Calculated properties

Crystal	Symmetry	Functional	Result
AlAu₂	Pnma, orthorhombic	DFT (r2SCAN)	ε2^inter(0.5 eV) 55; ε2^inter(0.75 eV) 50; ε2^inter(1 eV) 44; ε2^inter(1.25 eV) 43; ε2^inter(1.5 eV) 39; ε2^inter(2 eV) 25
Ni₃Th₇	P6₃mc, hexagonal	DFT (r2SCAN)	ε2^inter(0.5 eV) 173; ε2^inter(0.75 eV) 110; ε2^inter(1 eV) 85; ε2^inter(1.25 eV) 61; ε2^inter(1.5 eV) 44; ε2^inter(2 eV) 27
IrRuV	Cmcm, orthorhombic	DFT (r2SCAN)	ε2^inter(3 eV) 38; ε2^inter(5 eV) 10
ZnMn₄C₂P	P-6m2, hexagonal	DFT (r2SCAN)	ε2^inter(0.5 eV) 16; ε2^inter(0.75 eV) 22; ε2^inter(1 eV) 27; ε2^inter(1.25 eV) 32; ε2^inter(1.5 eV) 32; ε2^inter(2 eV) 26
GaZn₃Ti₂	Pmm2, orthorhombic	DFT (r2SCAN)	ε2^inter(0.5 eV) 34; ε2^inter(0.75 eV) 33; ε2^inter(1 eV) 34; ε2^inter(1.25 eV) 30; ε2^inter(1.5 eV) 23; ε2^inter(2 eV) 15
IrScBa₂O₆	Fm-3m, cubic	DFT (r2SCAN)	ε2^inter(3 eV) 1.8; ε2^inter(5 eV) 2.8
NiSr₂SbN	P4/mmm, tetragonal	DFT (r2SCAN)	ε2^inter(3 eV) 8.0; ε2^inter(5 eV) 5.6
Y₃As₂Se	Immm, orthorhombic	DFT (r2SCAN)	ε2^inter(3 eV) 8.0; ε2^inter(5 eV) 8.9
YRh3Sn2	P6/mmm	DFT (r2SCAN)	ε2^inter(0.5 eV) 34; ε2^inter(0.75 eV) 35; ε2^inter(1 eV) 38; ε2^inter(1.25 eV) 25; ε2^inter(1.5 eV) 22; ε2^inter(2 eV) 11
SrRh6P4	P-6m2	DFT (r2SCAN)	ε2^inter(3 eV) 14; ε2^inter(5 eV) 8.4
Y4Rh3Ga	Pmm2	DFT (r2SCAN)	ε2^inter(0.5 eV) 83; ε2^inter(0.75 eV) 51; ε2^inter(1 eV) 40; ε2^inter(1.25 eV) 38; ε2^inter(1.5 eV) 30; ε2^inter(2 eV) 18
cubic Cu₃As	-	DFT (r2SCAN)	ε2^inter(3 eV) 12; ε2^inter(5 eV) 7.7
W3Mo	P4/mmm	DFT (r2SCAN)	ε2^inter(3 eV) 23; ε2^inter(5 eV) 23
Al₃Zn₄AgLa₂	P-4m2, tetragonal	DFT (r2SCAN)	ε2^inter(3 eV) 12; ε2^inter(5 eV) 8.6
Al₄RhMg	Pmma, orthorhombic	DFT (r2SCAN)	ε2^inter(3 eV) 16; ε2^inter(5 eV) 5.9
CoZnGe	P42/mmc	DFT (r2SCAN)	ε2^inter(0.5 eV) 21; ε2^inter(0.75 eV) 14; ε2^inter(1 eV) 9.4; ε2^inter(1.25 eV) 7.8; ε2^inter(1.5 eV) 6.8; ε2^inter(2 eV) 6.2
Hg₃Yb	P6₃/mmc, hexagonal	DFT (r2SCAN)	ε2^inter(3 eV) 6.9; ε2^inter(5 eV) 3.3
Sn₃Ga₈In₃	Immm, orthorhombic	DFT (r2SCAN)	ε2^inter(3 eV) 10; ε2^inter(5 eV) 1.9
Ir₃Rh₃Mo₂	Pm, monoclinic	DFT (r2SCAN)	ε2^inter(3 eV) 41; ε2^inter(5 eV) 9.7
CdCuPdLu	F-43m, cubic	DFT (r2SCAN)	ε2^inter(3 eV) 5.2; ε2^inter(5 eV) 7.1
Al₂InSc₂	Cmmm, orthorhombic	DFT (r2SCAN)	ε2^inter(3 eV) 17; ε2^inter(5 eV) 11
Ti2TaSi2	P4/mbm	DFT (r2SCAN)	ε2^inter(0.5 eV) 59; ε2^inter(0.75 eV) 33; ε2^inter(1 eV) 34; ε2^inter(1.25 eV) 31; ε2^inter(1.5 eV) 25; ε2^inter(2 eV) 18
TaZrSi₂As₂	P4mm, tetragonal	DFT (r2SCAN)	ε2^inter(0.5 eV) 28; ε2^inter(0.75 eV) 20; ε2^inter(1 eV) 16; ε2^inter(1.25 eV) 17; ε2^inter(1.5 eV) 14; ε2^inter(2 eV) 13
Zn₂CuTi₃	P4/mmm, tetragonal	DFT (r2SCAN)	ε2^inter(0.5 eV) 56; ε2^inter(0.75 eV) 35; ε2^inter(1 eV) 22; ε2^inter(1.25 eV) 18; ε2^inter(1.5 eV) 19; ε2^inter(2 eV) 16